DFT results

crystal	space group	method	calculated excess of the least direct gap over the band gap in LAK [eV]
SnZrOs2	Fm-3m	LAK	0.11
niobium(IV) oxychloride	P21/c	LAK	0.12
Cd2CaP2	P-3m1	LAK	0.10
Tl2Y2SnS5	R3m	LAK	0.70